Computed values

r²SCAN shifted to the HSE06 gap predicts that monoclinic BaLa2F8 in C2/m, #12 has a RI at 589 nm (along b) of 1.55, a n (λ = 589 nm, E at 17° to c) of 1.56 and a refractive index at 589 nm in a direction 31° from the a axis of 1.57. r²SCAN+rVV10 shifted to the HSE06 gap predicts that triclinic C14H18Ag2I4N2 in P-1, #2 has a n(589 nm) at 31° from the b axis of 1.89, a n (λ = 589 nm, E at 11° to c) of 2.01 and a refractive index at 589 nm in a direction 51° from the a axis of 2.09. r²SCAN shifted to the HSE06 gap gives monoclinic Li4SnGeO6 in C2, #5 a refractive index at 589 nm normal to the ab plane of 1.79, an index of refraction along a at a wavelength of 589 nm of 1.83 and a RI at 589 nm (along b) of 1.83. r²SCAN shifted to the HSE06 gap gives monoclinic Li4AlOsO6 in C2, #5 a refractive index (589 nm, nearly ⊥ ab plane) of 2.00, a n(589 nm) at 23° from the b axis of 2.11 and a refractive index at 589 nm in a direction 23° from the a axis of 2.19. r²SCAN+rVV10 shifted to the HSE06 gap gives LuCmTe3 in Cmcm an index of refraction along a at a wavelength of 589 nm of 3.67, a RI at 589 nm (along b) of 3.61 and a real part of the refractive index for E ∥ c at 589 nm of 3.57. r²SCAN shifted to the HSE06 gap gives tetragonal Rb2NaPbF6 in I4/m, #87 a refractive index for 589 nm light polarised normal to the c axis of 1.45 and a real part of the refractive index for E ∥ c at 589 nm of 1.31. r²SCAN+rVV10 shifted to the HSE06 gap gives monoclinic Tl3Ac2PuSe6 in C2/m, #12 a refractive index (589 nm, nearly ⊥ ab plane) of 2.58, a refractive index at 589 nm in a direction 3° from the a axis of 2.61 and a RI at 589 nm (along b) of 2.64. r²SCAN+rVV10 shifted to the HSE06 gap gives KCuS in Pnma an index of refraction along a at a wavelength of 589 nm of 1.86, a RI at 589 nm (along b) of 2.35 and a real part of the refractive index for E ∥ c at 589 nm of 1.95. r²SCAN shifted to the HSE06 gap predicts that Gd2WO6 in P2/c has a RI at 589 nm (along b) of 2.15, a refractive index at 589 nm in a direction 45° from the a axis of 2.15 and a n (λ = 589 nm, E at 31° to c) of 2.24. r²SCAN+rVV10 shifted to the HSE06 gap gives monoclinic thallous thiocarbonate in C2/c, #15 a refractive index at 589 nm in a direction 24° from the a axis of 2.71, a n (λ = 589 nm, E at 53° to c) of 3.28 and a RI at 589 nm (along b) of 3.29. r²SCAN+U shifted to the HSE06 gap gives BaMnB2O5 in P21/c a n (λ = 589 nm, E at 34° to c) of 1.71, a RI at 589 nm (along b) of 1.73 and a refractive index at 589 nm in a direction 37° from the a axis of 1.75. r²SCAN shifted to the HSE06 gap + spin-orbit coupling predicts that K2PbGeCl6 in R3 has a refractive index for 589 nm light polarised normal to the c axis of 2.02 and a real part of the refractive index for E ∥ c at 589 nm of 1.96. r²SCAN shifted to the HSE06 gap predicts that monoclinic Pb2ReO5 in P2/c, #13 has a refractive index at 589 nm for light polarized almost perpendicular to the bc plane of 1.77, a n (λ = 589 nm, E at 4° to c) of 2.24 and a RI at 589 nm (along b) of 2.65. r²SCAN shifted to the HSE06 gap predicts that Li7PaSe6 in R3 has a refractive index for 589 nm light polarised normal to the c axis of 2.37 and a real part of the refractive index for E ∥ c at 589 nm of 2.43. r²SCAN shifted to the HSE06 gap predicts that monoclinic SrPbGeO5 in C2/c, #15 has a refractive index at 589 nm for light polarized almost perpendicular to the bc plane of 1.98, a RI at 589 nm (along b) of 2.02 and a n (λ = 589 nm, E at 5° to c) of 2.04. r²SCAN+rVV10 shifted to the HSE06 gap gives C12H16N6NiO2S2 in P-1 a n (λ = 589 nm, E at 37° to c) of 1.72, a n(589 nm) at 38° from the b axis of 1.82 and a n (λ = 589 nm, E at 53° to c) of 1.96. r²SCAN+rVV10 shifted to the HSE06 gap predicts that orthorhombic RbLi2Sb in Pmmn, #59 has an index of refraction along a at a wavelength of 589 nm of 2.82, a RI at 589 nm (along b) of 3.03 and a real part of the refractive index for E ∥ c at 589 nm of 2.99. r²SCAN shifted to the HSE06 gap gives trigonal AcAlRuO6 in P-31c, #163 a refractive index for 589 nm light polarised normal to the c axis of 2.50 and a real part of the refractive index for E ∥ c at 589 nm of 2.40. r²SCAN+rVV10 shifted to the HSE06 gap predicts that monoclinic ReBrCl3 in C2/m, #12 has a refractive index along a* (λ = 589 nm) of 2.34, a real part of the refractive index for E ∥ c at 589 nm of 2.70 and a RI at 589 nm (along b) of 3.00. r²SCAN shifted to the HSE06 gap predicts that monoclinic Ba2RhRuO6 in C2/m, #12 has a refractive index at 589 nm in a direction 46° from the a axis of 3.07, a RI at 589 nm (along b) of 3.13 and a n (λ = 589 nm, E at 28° to c) of 3.23. r²SCAN+rVV10 shifted to the HSE06 gap gives tetragonal Tl3InAt4 in I4/mmm, #139 a refractive index for 589 nm light polarised normal to the c axis of 3.23 and a real part of the refractive index for E ∥ c at 589 nm of 3.16. r²SCAN+rVV10 shifted to the HSE06 gap gives CsCaPSe4 in P21/m a n (λ = 589 nm, E at 41° to c) of 2.27, a RI at 589 nm (along b) of 2.37 and a refractive index at 589 nm in a direction 22° from the a axis of 2.39. r²SCAN+rVV10 shifted to the HSE06 gap gives triclinic C16H13N3O4 in P-1, #2 a refractive index at 589 nm in a direction 32° from the a axis of 1.71, a refractive index (589 nm, nearly ⊥ ab plane) of 1.79 and a n(589 nm) at 47° from the b axis of 2.11. r²SCAN shifted to the HSE06 gap + spin-orbit coupling gives rhombohedral PbBi6S10 in R-3m, #166 a refractive index for 589 nm light polarised normal to the c axis of 4.96 and a real part of the refractive index for E ∥ c at 589 nm of 4.30. r²SCAN+U shifted to the HSE06 gap predicts that monoclinic Na4NiRuO6 in C2, #5 has a n (λ = 589 nm, E at 7° to c) of 2.36, a RI at 589 nm (along b) of 3.15 and a refractive index at 589 nm for light polarized almost perpendicular to the bc plane of 4.15. r²SCAN+rVV10 shifted to the HSE06 gap gives monoclinic BaSb2S4 in Cc, #9 a refractive index at 589 nm in a direction 61° from the a axis of 2.98, a RI at 589 nm (along b) of 3.03 and a n (λ = 589 nm, E at 29° to c) of 3.14. r²SCAN+rVV10 shifted to the HSE06 gap gives monoclinic C8H14O12Sr2 in P21/c, #14 a refractive index at 589 nm in a direction 59° from the a axis of 1.57, a RI at 589 nm (along b) of 1.58 and a n (λ = 589 nm, E at 21° to c) of 1.66. r²SCAN+rVV10 shifted to the HSE06 gap gives tetragonal CaAg2F12 in P-4m2, #115 a refractive index for 589 nm light polarised normal to the c axis of 2.09 and a real part of the refractive index for E ∥ c at 589 nm of 2.06. r²SCAN+rVV10 shifted to the HSE06 gap predicts that C14H11N3O4 in P21 has a refractive index at 589 nm in a direction 43° from the a axis of 1.61, a RI at 589 nm (along b) of 1.97 and a n (λ = 589 nm, E at 42° to c) of 2.06. r²SCAN+rVV10 shifted to the HSE06 gap gives AuInTe2 in P-1 a refractive index at 589 nm in a direction 50° from the a axis of 3.78, a n (λ = 589 nm, E at 30° to c) of 4.05 and a n(589 nm) at 32° from the b axis of 4.36. r²SCAN shifted to the HSE06 gap gives Rb3Y3NpO8 in R-3m a refractive index for 589 nm light polarised normal to the c axis of 1.84 and a real part of the refractive index for E ∥ c at 589 nm of 1.74. r²SCAN+rVV10 shifted to the HSE06 gap predicts that C24H40O6 in P-1 has a refractive index at 589 nm in a direction 25° from the a axis of 1.57, a n (λ = 589 nm, E at 58° to c) of 1.59 and a n (λ = 589 nm, E at 39° to c) of 1.64.